Computed values

Calculations on tetragonal RuCuZn2 (space group No. 123) with MACE-MPA-0 (machine-learned potential) yield a K0 of 151 GPa.